Simulation summary

MnCuGa (P-62m), (10-10) surface, 20.1 Å film
functional: vdW-DF-cx
net moment: 1.12 μB/atom